compound  case  functional  remark  thermodynamic charge transition level ε(+2/+1) referenced to the Si₀.₇₅Ge₀.₂₅ valence band maximum [eV]  thermodynamic charge transition level ε(+2/0) referenced to the Si₀.₇₅Ge₀.₂₅ valence band maximum [eV]
an O vacancy near the interface of SiO2 on Si0.75Ge0.25(110) strained to Si  5.5 Å into the amorphous SiO2 from interface 2, at a site bonded to 2 Si  HISS  one site in one model; one charge is only metastable; not converged with the cell's size; the same calculation in HSE06 missed its lab check  -0.40  -0.90